Simulation summary

Formula & Case & Functional & Remark & Result \\
\hline
O vacancy near the interface of a HfO2 and SiO2 bilayer on Si(001), HfO2 outermost & 2.7 Å into the amorphous SiO2 from interface 2, the first interface of SiO2 with HfO2, at a site bonded to 2 Si & HISS & one site in one model; not converged with the cell's size; the same calculation in HSE06 missed its lab check & E_t − E_v (+2/0), Si 0.15 eV \\
interstitial H near the interface of Hf0.5Zr0.5O2/SiO2 on Si(001) & 1.5 Å into the amorphous Hf0.5Zr0.5O2 from interface 3, the second interface of SiO2 with Hf0.5Zr0.5O2, bonded to 1 O at charge +1, bonded to 1 Hf at charge -1 & hybrid DFT (HSE06) & one site in one model; one charge is only metastable; this method missed its lab check & E_t − E_v (+1/0), Si 2.26 eV; thermodynamic transition level (+1/0), energy below the conduction band minimum of Si -1.13 eV; (+1/0) charge transition level above the a-Hf0.5Zr0.5O2 VBM 5.53 eV; (+1/0) charge transition level below the CBM of amorphous Hf0.5Zr0.5O2 -0.22 eV; (+1/0) charge transition level above the a-SiO2 VBM 6.12 eV; (+1/0) charge transition level below the CBM of amorphous SiO2 1.35 eV \\
an O dangling bond (backed by one Si) near the interface of SiO2 on Si(111) (model 2) & 0.7 Å into the amorphous SiO2 from interface 2 & HISS & one site in one model; the same calculation in HSE06 missed its lab check & E_t − E_v (0/-1), Si 0.33 eV \\
interstitial H near the interface of Si3N4 on Si(001) & 8.5 Å into the Si from interface 1, bonded to 2 Si at charge +1, bonded to 1 Si at charge -1 & DFT (r2SCAN) & one site in one model; a metastable level in HSE06; the same calculation in HSE06 missed its lab check & E_t − E_v (+1/0), Si 0.64 eV; E_t − E_v (0/-1), Si 0.59 eV \\